First-principles data

* rhombohedral Ca2 Mn1 Rh3 (No. 166), neutral antisite Rh on the Mn sublattice (Rh$_{Mn}$), 36-atom supercell: GGA-PBEsol mean density of states in a window of roughly ±0.4 eV centred on E$_F$ 0.785 states/eV per atom, spin polarization near E$_F$ 1.54 %, net spin magnetization integrated over the cell 3.571 μ_B, maximum site-projected spin moment 3.156 μ_B
* rhombohedral Li8 O6 Ta1 (No. 148), S on the O site (S$_{O}$), 16.7% S doping: HSE06 mean density of states in a window of roughly ±0.4 eV centred on E$_F$ 0.160 states/eV per atom
* tetragonal As2 Ga1 Pd7 (No. 139), Si on the Ga site (Si$_{Ga}$), 1 out of 5: r2SCAN+rVV10 mean density of states in a window of roughly ±0.4 eV centred on E$_F$ 0.354 states/eV per atom
* tetragonal Si2 Ta3 (No. 127), neutral antisite Ta on the Si sublattice (Ta$_{Si}$), 30-atom supercell: LDA mean density of states in a window of roughly ±0.4 eV centred on E$_F$ 0.524 states/eV per atom